Calculated properties

When TiSiO4 (Cmmm) is calculated with mBJ, the hole mass (harmonic mean over directions) is 2.013 m_e.